wurtzite zinc(II) oxide (space group P63mc, #186), pair made of a H interstitial and a missing Zn atom (H_i–V_Zn), charge +1, spin 1, about Cs symmetry, nucleus: Zn with 4 O at 1.94 to 2.02 Å, 2.02 Å from the atom with the most spin, mean of 2 alike / DD-PBE0 on HSE06 geometries / ⁶⁷Zn quadrupolar coupling constant C_Q 18.7 MHz / site spin magnetisation (Voronoi-cell integration) 0.010 electrons
indium gallium zinc oxide (space group P2/m, #10), pair made of a native O interstitial and a Mg atom occupying a Zn lattice site (O_i–Mg_Zn), Ga and Zn ordered in rows, charge +1, spin 1/2, about Cs symmetry, nucleus: Zn with 4 O at 1.98 to 2.00 Å, 3.08 Å from the atom with the most spin, mean of 2 alike / PBEsol on HSE06 geometries / ⁶⁷Zn quadrupolar coupling constant C_Q 5.36 MHz / site spin magnetisation (Voronoi-cell integration) 0.000 electrons